Computed values

| compound | space group | theory | real part of the dielectric function at 633 nm | optical dielectric constant (imaginary part, 633 nm) |
|---|---|---|---|---|
| CaPt₂Sn₂ | P2₁/m, no. 11 | r2SCAN | -12 | 16 |